Calculated properties

Calculations on ZrIr (Cmcm) with RPBE (remark: not checked against measurements) yield an a-axis ρ₀λ figure of merit in the constant-mean-free-path approximation of 9.86 ×10⁻¹⁶ Ω m², a ρ₀λ product along b (constant mean free path approximation) of 44.2 ×10⁻¹⁶ Ω m², a product of bulk resistivity and electron mean free path for current along c, with constant mean free path of 20.6 ×10⁻¹⁶ Ω m² and a product of bulk resistivity and electron mean free path, averaged over current directions, with constant mean free path of 17.4 ×10⁻¹⁶ Ω m².